Simulation summary

According to SevenNet-l3i5+D3(BJ) (machine-learned potential), Si substituting for B (SiB) (site 3 of 3) in Al2B3P5 [Cm] (substituted fraction x = 1/9) has a ΔE_sub of -0.15 eV.

At the PET-MAD-S 1.6 (machine-learned potential) level, Si substituting for Ga (SiGa) in ThGa2 [P6/mmm] ((0001)-oriented, in-plane biaxial strain of -0.75%, 1 of 16 sites doped) shows a ΔE_sub of 0.06 eV.

According to r²SCAN, Si substituting for Al (SiAl) in Heusler TiRu2Al (substituted fraction x = 1/8) has a ΔE_sub of -0.59 eV.

According to PET-OMat-S (machine-learned potential), As substituting for Te (AsTe) (next to 1 Cd and 3 Hg) in Cd2HgSTe2 [P3m1] (substituted fraction x = 1/8) has a ΔE_sub of 0.83 eV.

At the GGA-PBEsol level, Ge substituting for C (GeC) (next to 3 Ti and 3 Zr) in TiZrCN [R3m] (substituted fraction x = 1/8) shows a ΔE_sub of 3.25 eV.

At the vdW-DF level, Se substituting for S (SeS) in CdAl2S4 [I41/amd] (substituted fraction x = 1/16) (remark: doubtful: it includes the strain energy of another functional's geometry) shows a ΔE_sub of 0.63 eV.

According to r²SCAN, N substituting for C (NC) (site 1 of 4) in SnSi3C4 [P3m1] (at a (0001) biaxial strain of -1.5% (ordered structure's axes), site fraction 1/16) has a ΔE_sub of 0.33 eV.

At the DFT-LDA level, W substituting for Zr (WZr) in ZrN [I4/mmm] ((001)-oriented, in-plane biaxial strain of -0.75%, 1 of 16 sites doped) (remark: doubtful: it includes the strain energy of another functional's geometry) shows a ΔE_sub of 4.02 eV.

At the GGA-PBEsol level, I substituting for Se (ISe) (3-fold site) in Bi2Sb2Se3Te3 [P-1] (substituted fraction x = 1/9) shows a ΔE_sub of 0.14 eV.

According to GGA-PBE, Si substituting for Al (SiAl) (5-fold site) in Al2O3 [R3m] (substituted fraction x = 1/14) has a ΔE_sub of 4.08 eV.

At the GGA-PBEsol level, Sn substituting for Ti (SnTi) in HfTiN2 [P-6m2] (substituted fraction x = 1/9) shows a ΔE_sub of 6.82 eV.

According to r2SCAN+rVV10, Bi substituting for Mg (BiMg) (site 1 of 4) in Mg7ZnS8 [Cmmm] (substituted fraction x = 1/21) (remark: doubtful: it includes the strain energy of another functional's geometry) has a ΔE_sub of 4.88 eV.